{"formula": "MnPtAl2", "sg": "P4/mmm", "xc": "DFT (r2SCAN)", "ΔH_f [eV per atom]": -0.66}
{"formula": "Mn22GaB6", "sg": "Imm2", "xc": "DFT (r2SCAN)", "maximum magnetic moment on an individual atom [μB]": 3.61, "magnetic polarization J [T]": 0.38, "abs(P(E_F)) [%]": 34}
{"formula": "MgTiTe", "sg": "P4/nmm", "xc": "r2SCAN+rVV10", "volume [A^3/atom]": 22.9}
{"formula": "tetragonal Cu2S", "case": "non-spin-polarized", "xc": "r2SCAN+rVV10", "calculated density [g/cm³]": 6.14, "E_coh [eV per atom]": 3.98, "experiment": "Cu2S (phase not stated): cohesive energy = 3.55 eV per atom (heats of formation); Cu2S (tetragonal, P41212): density = 5.93 g/cm³ (quenched high-pressure form, specific gravity)"}
{"formula": "In5Ge3", "sg": "I4/mcm", "xc": "DFT (r2SCAN)", "net spin moment [μB/atom]": 0.00}
{"formula": "BeGa2Te2", "sg": "I41/amd", "xc": "r2SCAN+rVV10", "calculated energy band gap [eV]": 1.42}
{"formula": "GaHfF7", "sg": "Pca21", "xc": "r2SCAN+rVV10", "calculated density [g/cm³]": 5.89, "energy relative to competing phases [meV per atom]": 12, "E_coh [eV per atom]": 5.35}
{"formula": "ZnGe2P2", "sg": "F222", "xc": "r2SCAN+rVV10", "net spin moment [μB/atom]": 0.00}
{"formula": "CsPbVSe4", "sg": "P-1", "xc": "r2SCAN+rVV10", "calculated density [g/cm³]": 5.18, "energy relative to competing phases [meV per atom]": 2, "E_coh [eV per atom]": 3.73}
{"formula": "ScRhP", "sg": "Pnma", "xc": "DFT (r2SCAN)", "ΔH_f [eV per atom]": -1.40}
{"formula": "Nd4Cu5O11", "sg": "C2/m", "xc": "r2SCAN+U", "stabilisation energy of spiral magnetic order with respect to the lowest-energy collinear order [meV per magnetic atom]": 3.2, "spin-spiral rotation angle per unit length [° per nm]": 285, "spin-spiral period [Å]": 13, "deviation from collinearity of the nearest mutually rotated spins in the spin spiral [degrees]": 80}
{"formula": "ScGaSiO5", "sg": "P-1", "xc": "DFT (r2SCAN)", "calculated density [g/cm³]": 4.11, "energy relative to competing phases [meV per atom]": 64, "E_coh [eV per atom]": 6.17}
{"formula": "BaV2As2", "sg": "I4/mmm", "xc": "DFT (r2SCAN)", "calculated density [g/cm³]": 5.81, "E_coh [eV per atom]": 4.30, "DOS(E_F) [per eV per atom]": 0.416}
{"formula": "Be2VO4", "sg": "Cmce", "xc": "r2SCAN+U", "ΔH_f [eV per atom]": -2.65}
{"formula": "TiGeRuO6", "sg": "Pmn21", "xc": "DFT (r2SCAN)", "calculated density [g/cm³]": 5.77, "energy relative to competing phases [meV per atom]": 52, "E_coh [eV per atom]": 5.61}
{"formula": "Lu2Sc6CrN9", "sg": "R-3", "xc": "hybrid DFT (HSE06)", "volume [A^3/atom]": 11.5}
{"formula": "C2O4N4S3", "sg": "C2/c", "xc": "HSE06+D3", "calculated energy band gap [eV]": 2.81}
{"formula": "LaYIrO5", "sg": "P4/m", "xc": "DFT (r2SCAN)", "maximum magnetic moment on an individual atom [μB]": 0.97, "magnetic polarization J [T]": 0.00, "abs(P(E_F)) [%]": 0.00, "min(E_non-FM) − E_FM [meV per magnetic atom]": -65}
{"formula": "Ga2Mo4O9", "sg": "P-3c1", "xc": "the RPA on the spins' coupling (on r2SCAN+U's orbitals)", "E_AFM − E_FM (RPA) [meV per magnetic atom]": -475}
{"formula": "In2Sn3Si2", "sg": "P1", "case": "no spin", "xc": "DFT (r2SCAN)", "ΔH_f [eV per atom]": 0.06}
{"formula": "Ba4TiIr2O12", "sg": "R-3m", "xc": "hybrid DFT (HSE06)", "calculated E_g^dir [eV]": 2.31}
{"formula": "Ti2Ni3Bi3", "sg": "P4/nmm", "xc": "r2SCAN+rVV10", "calculated density [g/cm³]": 9.28, "energy relative to competing phases [meV per atom]": 103, "E_coh [eV per atom]": 4.23, "DOS(E_F) [per eV per atom]": 0.56}
{"formula": "Ti5As2", "sg": "Pnma", "xc": "r2SCAN+rVV10", "remark": "the magnetic order is undecided", "maximum magnetic moment on an individual atom [μB]": 0.35, "magnetic polarization J [T]": 0.10, "abs(P(E_F)) [%]": 16}
{"formula": "AlS", "sg": "P63/mmc", "xc": "DFT (r2SCAN)", "ΔH_f [eV per atom]": -1.02}